DFT results

compound	space group	case	method	remark	result
VMnNiSi	I-4m2	at 16 GPa	GGA-PBE	doubtful	electronic DOS in a window of about ±0.4 eV centered on the Fermi energy 1.124 states/eV per atom; maximum atom-resolved spin moment 0.002 μB; spin polarisation near the Fermi level 11.49 %
Pt4Na7Sb	R3	-	DFT-LDA	-	electronic DOS in a window of about ±0.4 eV centered on the Fermi energy 0.323 states/eV per atom
Pt₄SSe₃Te₄	P3m1, no. 156	+1% uniaxial strain along [0001]	DFT-LDA	-	electronic DOS in a window of about ±0.4 eV centered on the Fermi energy 0.353 states/eV per atom
Hf₃ReS₈	P6̄m2, no. 187	at 1.5 GPa	r²SCAN	doubtful	electronic DOS in a window of about ±0.4 eV centered on the Fermi energy 0.246 states/eV per atom
MnFe₇B₄	Cmm2, no. 35	-	revTPSS	-	electronic DOS in a window of about ±0.4 eV centered on the Fermi energy 0.748 states/eV per atom; spin polarisation near the Fermi level -9.50 %; maximum atom-resolved spin moment 1.999 μB
Mn₃FeNi₁₂	P4/mmm, no. 123	+3% biaxial strain in the (001) plane	DFT-LDA	-	electronic DOS in a window of about ±0.4 eV centered on the Fermi energy 1.069 states/eV per atom; spin polarisation near the Fermi level 8.29 %; maximum atom-resolved spin moment 2.874 μB; E_strain 14.41 meV/atom; ⟨σ_∥⟩ (tension positive) 6.999 GPa
Li₄Fe₄As₃Bi	P4mm, no. 99	-2.4% uniaxial strain along [001], other dimensions held	GGA-PBEsol	-	electronic DOS in a window of about ±0.4 eV centered on the Fermi energy 0.653 states/eV per atom; spin polarisation near the Fermi level -28.42 %; maximum atom-resolved spin moment 0.377 μB
BaFe₂P₂I₂	Immm, no. 71	no spin	r²SCAN	-	electronic DOS in a window of about ±0.4 eV centered on the Fermi energy 0.659 states/eV per atom